DFT results

crystal, case, functional, remark, result
amorphous InGaZnO4, "O atom (bonded to 2 In, 1 Ga and 1 Zn; 2.89 Å from the defect) at interstitial H (charge -1; as H on metal; nearest metals Ga at 1.8 Å, In at 1.9 Å, Ga at 2.7 Å, Zn at 3.0 Å and In at 3.1 Å)", LAK on r2SCAN geometries, such values missed their lab check; a learned potential made the glass; usually not the lowest form at this charge, C_Q(¹⁷O) 3.27 MHz
amorphous oxide with a metal composition of In:Ga:Zn = 1:1:2, "O atom (bonded to 2 In and 1 Ga; 2.74 Å from the defect) at interstitial H (charge -1; as a hydroxyl; nearest metals Zn at 2.6 Å, Zn at 2.6 Å, Ga at 2.6 Å, Ga at 2.6 Å and In at 2.9 Å)", LAK on r2SCAN geometries, "such values missed their lab check; a learned potential made the glass; metals trap two of the electrons, and in HSE06 such forms are almost never as stable as charge +1; includes a lasting rearrangement of the glass", C_Q(¹⁷O) 3.28 MHz
amorphous oxide with a metal composition of In:Ga:Zn = 2:3:1, "O atom (bonded to 3 Ga; 3.72 Å from the defect) at interstitial H (charge -1; as H on metal; nearest metals Ga at 1.6 Å, In at 2.2 Å, Ga at 3.0 Å, Zn at 3.0 Å and Ga at 3.3 Å)", r2SCAN, such values missed their lab check; a learned potential made the glass; usually not the lowest form at this charge; includes a lasting rearrangement of the glass, C_Q(¹⁷O) 5.43 MHz; asymmetry parameter η of the electric field gradient tensor 0.11
amorphous In-Ga-Zn oxide (In:Ga:Zn = 3:1:1), "O atom (bonded to 3 In; 2.51 Å from the defect) at interstitial H (charge +1; as a hydroxyl; nearest metals In at 2.6 Å, In at 2.7 Å, Zn at 2.9 Å, In at 2.9 Å and In at 3.1 Å)", HSE06 on r2SCAN geometries, such values missed their lab check; a learned potential made the glass, C_Q(¹⁷O) 4.94 MHz
amorphous oxide with a metal composition of In:Ga:Zn = 1:1:4, "O atom (bonded to 1 In, 1 Ga and 2 Zn; 2.87 Å from the defect) at interstitial H (charge -1; as H on metal; nearest metals Ga at 1.5 Å, Ga at 2.3 Å, Zn at 2.5 Å, Zn at 3.0 Å and Ga at 3.1 Å)", LAK on r2SCAN geometries, "such values missed their lab check; a learned potential made the glass; usually not the lowest form at this charge; the sign means little, as η is near 1", C_Q(¹⁷O) -1.91 MHz
amorphous oxide with a metal composition of In:Ga:Zn = 2:1:1, "O atom (bonded to 1 In and 2 Ga; 3.60 Å from the defect) at an O vacancy holding one H (charge -1; as H on metal; the missing O was bonded to 3 In and 1 Zn; nearest metals Ga at 1.6 Å, In at 1.7 Å, In at 2.4 Å, Zn at 3.0 Å and In at 3.6 Å)", LAK on r2SCAN geometries, "such values missed their lab check; a learned potential made the glass; metals trap two of the electrons, and in HSE06 such forms are almost never as stable as charge +1", C_Q(¹⁷O) 5.60 MHz
amorphous oxide with a metal composition of In:Ga:Zn = 1:3:2, "O atom (bonded to 2 In and 2 Zn at 1.95 to 2.14 Å), no defects, quench #2", r2SCAN with semicore states, such values missed their lab check; a learned potential made the glass, C_Q(¹⁷O) -2.22 MHz
amorphous oxide with a metal composition of In:Ga:Zn = 3:1:2, "O atom (bonded to 1 In, 2 Ga and 1 Zn at 1.90 to 2.11 Å), no defects, quench #2", r2SCAN with semicore states, such values missed their lab check; a learned potential made the glass, C_Q(¹⁷O) 3.20 MHz
amorphous In-Zn-O with In:Zn = 1:1, "O atom (bonded to 3 In and 1 Zn; 2.93 Å from the defect) at an O vacancy holding one H (charge +1; as H on metal; the missing O was bonded to 2 In and 1 Zn; nearest metals In at 2.0 Å, Zn at 2.1 Å, In at 2.2 Å, In at 3.1 Å and Zn at 3.7 Å)", HSE06 on r2SCAN geometries, such values missed their lab check; a learned potential made the glass, C_Q(¹⁷O) 1.61 MHz